Calculated properties

Compound & Space group & System & Method & Remark & Result \\
\hline
ZrTi2N3 & I4/mmm & -0.75% uniaxial strain along [110] & DFT-r2SCAN & - & average transverse strain 0.163 % \\
CeTeF & P63/mmc & - & PBEsol+SOC & - & DOS within ~0.2 eV of E$_{F}$ 2.781 states/eV per atom; maximum local spin moment 0.865 μB; largest single-atom μ$_{orb}$ (magnitude) 0.883 μB \\
Cd$_{2}$Hg$_{3}$ZnS$_{6}$ & Cm, monoclinic & at 2 GPa & DFT-HSE06 & - & computed bandgap energy 1.3 eV \\
Pb2SnHf3O9 & Cmmm & - & DFT-r2SCAN & doubtful: two programs disagree under PBEsol & median energy of optical transitions 6.342 eV \\
HfSiC$_{2}$ & P6$_{3}$mc, hexagonal & - & B3LYP & - & computed minimum vertical band gap 2.333 eV \\
Hf2ZrSiC4 & P3m1 & P3m1 order with 10% unlike pairs & evGW0@r2SCAN & - & computed bandgap energy 1.5 eV \\
GaAl3P3Sb & R3m & - & DFT-HSE06 & - & computed bandgap energy 1.2 eV \\
beta-acetonitrile (C2H3N) & Cmc21 & at 3 GPa & HSE06+D3 & - & longest N bond length in the first coordination shell 1.154 Å; volume change -16.40 % \\
CdAlSbTe & R3m, rhombohedral & - & DFT-r2SCAN & - & B$_{0}$ 48 GPa \\
Sn$_{4}$C$_{2}$TeSe & P$\bar{6}$m2, hexagonal & - & DFT (LDA) & - & computed bandgap energy 0.0 eV \\
CrTi2HfC2N2 & Cm & Cm order with 42% unlike pairs & PET-OMat-S (machine-learned potential) & - & configurational energy relative to the ordered Cm structure containing 29% unlike pairs -12.65 meV/atom \\
La$_{5}$CoSn & P4/mmm, tetragonal & biaxially strained by -1.2% in the (001) plane & DFT-r2SCAN & - & optical reflectivity at a wavelength of 589 nm 58.38 %; refractive index at 589 nm 2.783; extinction coefficient at 589 nm 3.527; refractive index at 193 nm 0.837; extinction coefficient at 193 nm 2.109 \\
La$_{2}$Lu$_{2}$SiGeO & Cmmm, orthorhombic & - & SevenNet-l3i5 (machine-learned potential) & - & V/N 23 Å3/atom \\
NiRhAl2 & Fm-3m & - & DFT-PBEsol & - & V/N 13 Å3/atom \\
Cs$_{2}$N$_{3}$I & P4/mbm, tetragonal & in the unit cell of Cs$_{2}$N$_{3}$Br & DFT-HSE06 & - & m$_{e}$* 0.55 m0 \\
TiW$_{2}$AlC$_{2}$ & P6$_{3}$/mmc, hexagonal & biaxially strained by +3% in the (0001) plane & DFT-r2SCAN & - & DOS within ~0.4 eV of E$_{F}$ 0.436 states/eV per atom; elastic strain energy 30.95 meV/atom; average in-plane stress (tensile positive) 12.82 GPa \\